Computed values

Cu$_3$Si$_2$Te$_2$O$_{13}$ (P-1) was studied in r2SCAN+D4 (remark: the magnetic order is undecided), where its largest atomic magnetic moment equals 0.69 μB, its net magnetization equals 0.03 T and its energy change from FM to the most stable non-FM ordering equals -10.3 meV per magnetic atom.
Mn$_2$Rh$_4$PtAlB$_2$ (P2/m) was studied in r²SCAN, where its largest atomic magnetic moment equals 4.16 μB, its net magnetization equals 0.00 T, its modulus of the electron spin polarization P(E$_F$) equals 0.0 % and its energy change from FM to the most stable non-FM ordering equals -31 meV per magnetic atom.